First-principles data

crystal  case  method  remark  result
NiCl2(10-14) with one added NiCl2 unit  reaction Ni* + Cl* + HNMe2(g) → Ni(NMe2)* + HCl(g) at the added Ni atom (originally bonded to 4 Cl), 1.44 nm² cell  r2SCAN+rVV10  not checked against measurements  ligand uptake energy (negative = exothermic) 0.22 eV
H at an interstitial site in amorphous In-Ga oxide (In:Ga = 2:1 at. ratio)  site average  HSE06 (relaxed in HSE06) + transition-state theory with r2SCAN prefactors  a learned potential made the glass; not checked against measurements; in r2SCAN it would probably ionise first at some sites; leaves out hops that are too fast for the theory, which lowers the mean  log10 of the hop rate (s⁻¹) for the lowest-barrier H jump between metal atoms, charge state -1, 400 °C 7.2
Si0.5Ge0.5(100), with OH on each dimer's Si and H on its Ge, on alternate sides of the row  etch step (*GeH)(*Si)2Si(OH) + HF(g) → (*GeH)(*Si)SiF(OH) + *SiH (HF breaking the Si-Si back bond), at a site where one Si atom starts bonded to O at 1.66, Si at 2.35, Si at 2.37, Ge at 2.47 Å, 1.22 nm² cell  r2SCAN+rVV10  not checked against measurements; one random arrangement of the alloy  adsorption energy before reaction (negative if bound) -0.69 eV; ΔE_rxn (separated reactants → product) -1.05 eV
hydroxylated m-HfO2(-111) with 2.3 terminal and 2.3 bridging OH groups per nm²  band of the skeletal bend at C bonded to C and three F (mixed with the symmetric C-F stretch of CF bonded to C and two F; skeletal bend at C bonded to C and two O; the highest in wavenumber of 4 such; one mode per cell) at the reacting site after the step OH* + CF3COOH → O2CCF3* + H2O, in-plane cell area of 1.3 nm²  PBEsol  not checked against measurements; the product may have lower forms  infrared intensity I⊥ (per cell, field perpendicular to the surface plane) 32 km/mol
polar orthorhombic (Pca21) HfO2 with La on 6.25% of the cation sites and compensating vacancies on 1.56% of the O sites, with the dopants filling adjacent cation planes in turn, normal to the polar phase's b axis  stress-free, Hf30La2O63 cell, uniform polarization reversal through the tetragonal structure  r2SCAN+rVV10  the tetragonal structure is distorted  V/N_cation at the transition state 34.09 Å3; calculated band gap (at the transition state) 4.4 eV
chlorine-passivated Si(100)-2×1 surface with one chlorine atom on each dimer atom  etch step Cl2(g) → Cl (held as an anion, near the surface but with no covalent bond to it) + Cl (on the site's own Si and its neighbour Si), with the surface's Si-Si (the named bond) parted (the first reaction of Cl2 near the Si-Si dimer bond of (*Si)2(*SiCl)SiCl; biaxially strained by -2%), simulation cell of 1.14 nm²  r2SCAN+rVV10  not checked against measurements  reactant adsorption energy (negative if bound) -0.18 eV; ΔE (separated reactants → product) -0.07 eV
α-cristobalite SiO2(101) with 4.9 single silanols per nm²  band of the Hf-Cl stretch of Cl bonded to Hf (2 modes per cell) at the reacting site after the step O-HfCl3* + H2O2 → O-HfCl2(OOH)* + HCl (earlier: HfCl4 binds at O-H and loses Cl as HCl), 1.6 nm² cell  PBEsol  not checked against measurements; the product may have lower forms; less sure, as it couples to atoms that were held  infrared intensity I⊥ (per cell, field perpendicular to the surface plane) 37 km/mol
initially bare monoclinic ZrO2(-111), then modified (O replaced by 2 Cl: 3.0 per nm²)  recoil ejection of Zr from the surface, kick along the outward normal to the Zr atom, which has 4 Zr-O and 2 Zr-Cl bonds to the surface and lies 2.35 Å below the highest atom, 1.33 nm² cell at 0 K, one trajectory after a recoil of 20.5 eV, the departing fragment being the kicked atoms with any ligands that hung on them, less any that have broken away  r2SCAN molecular dynamics  may be off, as the trajectory didn't conserve energy well  restoring force on the departing fragment at 112.32 fs -0.15 eV/Å; restoring force on the departing fragment at 172.08 fs 4.91 eV/Å; restoring force on the departing fragment at 208.84 fs 3.10 eV/Å; restoring force on the departing fragment at 244.15 fs 1.28 eV/Å; restoring force on the departing fragment at 285.1 fs 1.98 eV/Å